Computed values

Within r²SCAN+rVV10, ReCs₃Cl₈ [#186] is found to have a sizes of spin moments (with spin-orbit coupling, Re) of 1.29 μB and a net spin moment (with spin-orbit coupling) of 1.93 μB per formula unit.